Simulation summary

We ran optPBE-vdW on B2 Cu2 S1 Se2 Te1 [C2, No. 5] and found that its G_Hill is 44.83 GPa, its isotropic Young's modulus in the Voigt–Reuss–Hill (VRH) scheme is 114.0 GPa, its highest phonon frequency at q = 0 for the cell used in the calculation is 573.0 cm^-1, its mixing enthalpy with respect to C2 Cu2B2SSe3 and C2 Cu2B2STe3 is 13.03 meV atom⁻¹, its Poisson's ratio (Hill) is 0.272 and its vL (polycrystal) is 5.148 km s⁻¹.

When As2 Ca1 Mg1 Na2 [P-4m2, No. 115] is calculated with PET-OMat-S (machine-learned potential), the G_Hill is 9.83 GPa, the isotropic Young's modulus in the Voigt–Reuss–Hill (VRH) scheme is 26.29 GPa, the stiffness matrix element C11 is 53.28 GPa, the stiffness matrix element C12 is 6.41 GPa, the stiffness matrix element C13 is 18.02 GPa and the stiffness matrix element C33 is 52.32 GPa.

We ran PET-OMat-S (machine-learned potential) on O8 P2 Sr1 Ta1 [C2/m, No. 12] and found that its G_Hill is 39.32 GPa, its isotropic Young's modulus in the Voigt–Reuss–Hill (VRH) scheme is 99.09 GPa, its Poisson's ratio (Hill) is 0.260, its vL (polycrystal) is 5.197 km s⁻¹, its shear sound speed (polycrystalline) is 2.959 km s⁻¹ and its Debye temperature from elastic constants is 405.0 K.

When Al1 Ga3 P1 Sb3 [Cm, No. 8] is calculated with PET-OMat-S (machine-learned potential), the G_Hill is 30.99 GPa, the isotropic Young's modulus in the Voigt–Reuss–Hill (VRH) scheme is 77.29 GPa, the Poisson's ratio (Hill) is 0.247, the calculated Vickers hardness (empirical relation) is 4.680 GPa, the vL (polycrystal) is 4.399 km s⁻¹ and the shear sound speed (polycrystalline) is 2.550 km s⁻¹.

When As3 Mg2 P1 Pb2 [C2, No. 5] is calculated with PET-OMAD-S (machine-learned potential), the G_Hill is 17.16 GPa, the isotropic Young's modulus in the Voigt–Reuss–Hill (VRH) scheme is 45.63 GPa, the highest phonon frequency at q = 0 for the cell used in the calculation is 335.2 cm^-1, the Poisson's ratio (Hill) is 0.329, the vL (polycrystal) is 3.573 km s⁻¹ and the shear sound speed (polycrystalline) is 1.803 km s⁻¹.

We ran PET-OMat-S (machine-learned potential) on As2 Bi1 Y3 [P-3m1, No. 164] and found that its G_Hill is 37.34 GPa, its isotropic Young's modulus in the Voigt–Reuss–Hill (VRH) scheme is 94.05 GPa, its stiffness matrix element C11 is 108.4 GPa, its stiffness matrix element C12 is 36.01 GPa, its stiffness matrix element C13 is 48.07 GPa and its stiffness matrix element C33 is 105.2 GPa.

When AlTiZnGa [Pmmm] is calculated with PET-MAD-S 1.6 (machine-learned potential), the G_Hill is 54.98 GPa, the isotropic Young's modulus in the Voigt–Reuss–Hill (VRH) scheme is 138.3 GPa, the Poisson's ratio (Hill) is 0.258, the vL (polycrystal) is 5.372 km s⁻¹, the shear sound speed (polycrystalline) is 3.070 km s⁻¹ and the Debye temperature from elastic constants is 412.3 K.

We ran GFN1-xTB (tight binding) on Cu7 Ge1 [Fm-3m, No. 225] and found that its G_Hill is 14.91 GPa, its isotropic Young's modulus in the Voigt–Reuss–Hill (VRH) scheme is 41.96 GPa, its stiffness matrix element C11 is 88.85 GPa, its stiffness matrix element C12 is 69.08 GPa, its stiffness matrix element C44 is 19.63 GPa and its Poisson's ratio (Hill) is 0.408.

We ran r2SCAN on Ba1 F1 Mg1 Sb1 [P4/nmm, No. 129] and found that its G_Hill is 25.54 GPa, its isotropic Young's modulus in the Voigt–Reuss–Hill (VRH) scheme is 63.83 GPa, its stiffness matrix element C11 is 92.10 GPa, its stiffness matrix element C12 is 17.22 GPa and its stiffness matrix element C13 is 30.56 GPa.

We ran MACE-MPA-0 (machine-learned potential) on Ge4 Ta3 V4 W1 [I4mm, No. 107] (remark: doubtful: the cell is unstable against strain in DFT) and found that its G_Hill is 77.30 GPa, its isotropic Young's modulus in the Voigt–Reuss–Hill (VRH) scheme is 206.5 GPa, its Poisson's ratio (Hill) is 0.336, its vL (polycrystal) is 5.253 km s⁻¹, its shear sound speed (polycrystalline) is 2.612 km s⁻¹ and its Debye temperature from elastic constants is 354.6 K.

We ran MACE-MPA-0 (machine-learned potential) on O2 Sb1 Y2 [I4/mmm, No. 139] and found that its G_Hill is 30.70 GPa, its isotropic Young's modulus in the Voigt–Reuss–Hill (VRH) scheme is 82.65 GPa, its stiffness matrix element C11 is 131.9 GPa, its stiffness matrix element C12 is 87.80 GPa, its stiffness matrix element C13 is 55.93 GPa and its stiffness matrix element C33 is 143.7 GPa.

We ran SevenNet-l3i5 (machine-learned potential) on Ag1 Ga1 S1 Te1 [I212121, No. 24] and found that its G_Hill is 12.60 GPa, its isotropic Young's modulus in the Voigt–Reuss–Hill (VRH) scheme is 34.55 GPa, its highest phonon frequency at q = 0 for the cell used in the calculation is 290.8 cm^-1, its Poisson's ratio (Hill) is 0.371, its vL (polycrystal) is 3.425 km s⁻¹ and its shear sound speed (polycrystalline) is 1.551 km s⁻¹.